First-principles data

- OH-terminated α-cristobalite SiO2(101) (4.9 single silanols/nm²), etch step (*NH)3SiF + HF(g) + HF(g) → (*NH)2SiF2 + *NH2 + HF(g) (HF breaking the Si-N back bond, with a second HF as the proton's relay; NH in place of three of the site's O neighbours), 1.63 nm² surface cell: r2SCAN+rVV10 bond length of the newly formed Si–F bond in the product state 1.60 angstrom, bond length of the newly formed N–H bond in the product state 1.01 angstrom